SrPdSb₂O₆ (R3) by MACE-MPA-0 (machine-learned potential) (remark: without LO-TO splitting) → highest-frequency Γ mode without LO–TO splitting 633 cm^-1
Cu₄Si (I4/m) by PET-OMat-S (machine-learned potential) (remark: without LO-TO splitting) → highest-frequency Γ mode without LO–TO splitting 256 cm^-1
MoMg6 (Fm-3m) by EAM (force field) (remark: without LO-TO splitting) → highest-frequency Γ mode without LO–TO splitting 326 cm^-1
Sn₈Se₅STe₂ (F222) by PET-MAD-S 1.6 (machine-learned potential) (remark: without LO-TO splitting) → highest-frequency Γ mode without LO–TO splitting 141 cm^-1